Calculated properties

[PBE] FeGa₃ (iron trigallide) in P4₂/mnm, tetragonal: theoretical smallest direct gap = 0.664 eV
[HSE06@PBE] MgTaNbO6 in P42nm, +2.25% biaxial strain in the (001) plane: theoretical smallest direct gap = 4.335 eV
[PBEsol+D3(BJ)] anatase titanium(IV) oxide, -2% biaxial strain parallel to (001): lowest optical phonon at the zone centre (negative if imaginary) = 137.4 cm⁻¹, mean electronic relative permittivity = 6.559, long-wavelength refractive index (mean over directions) = 2.561, birefringence (extraordinary less ordinary index) = -0.132; vs observed: unstrained TiO2 (anatase, I41/amd): electronic permittivity = 6.25 (single crystal, from square of refractive index), refractive index = 2.554 (at 589 nm), size of the birefringence = 0.0732 (at 589 nm, 298 K)
[PBE] TaNbV₂O₁₀ in Pm, monoclinic, +1% uniaxial deformation along [010]: hole mass (harmonic mean over directions) = 2.552 m_e, energy relative to the unstrained cell = 0.741 meV/atom, uniaxial stress, positive in tension = 1.935 GPa
[r2SCAN] Al₃AsBi₂ in P3m1, trigonal, in the unit cell of Al₃AsSb₂: mean distance to the nearest neighbour = 2.558 Å, mean distance from the Bi site to its 4 nearest neighbours = 2.656 Å
[PBE] MnFe₅Se₆ in P3̄m1, trigonal, +2.4% biaxial strain parallel to (0001): density of states within about 0.4 eV of the Fermi level = 1.022 states/eV per atom, spin polarisation near the Fermi level = -18.89 %, largest spin moment on one atom = 3.183 μB
[PBEsol] MgCd₂HgTe₄ in Cm, monoclinic, -2.4% uniaxial deformation along [001]: theoretical smallest direct gap = 0.632 eV
[PBE] MnCu₂ in Pnma, orthorhombic: net magnetic moment = 0.0 μB/atom